{"compound": "FeOs2O6", "space_group": "P4_2/mnm, tetragonal", "method": "r2SCAN+U", "volume [Å³/atom]": 10.7}